DFT results

| compound | symmetry | case | theory | long-wave refractive index by independent particles with spin-orbit coupling | long-wave birefringence by independent particles with spin-orbit coupling |
|---|---|---|---|---|---|
| IrTe$_{6}$Cl$_{3}$ | R-3c, rhombohedral | gap: HSE06, wavelength: 589, thickness: 500 | PBE with spin-orbit coupling, by independent particles and with the shift to HSE06's gap, at long wavelengths | 3.25 | 0.297 |